Simulation summary

When the initial uptake of HfI4 after the inhibitor bis(dimethylamino)dimethylsilane (100 Pa; a full layer wherever it stays) on bare Cu(111) as against amorphous SiO<sub>2</sub> with 4.1 × 10¹⁴ OH/cm² (precursor pressure of 10 Pa) is calculated with transition-state theory on r²SCAN+rVV10 (no better than guessing on published processes) (remark: this method missed its lab check on sticking probabilities; first steps on ideal surfaces, not a film's selectivity; one patch of a glass that a learned potential made; the reference surface relaxed to a lower form; the slab has a lower form; this approach missed its lab check on selectivity; uptake on Cu(111) may be too high; uptake on SiO2 may be too high), the log10 of the uptake rate on Cu(111) over that on SiO2 (150 °C) is 4.6, the log10 of the uptake rate on Cu(111) over that on SiO2 (250 °C) is 4.8 and the log10 of the uptake rate on Cu(111) over that on SiO2 (350 °C) is 4.9.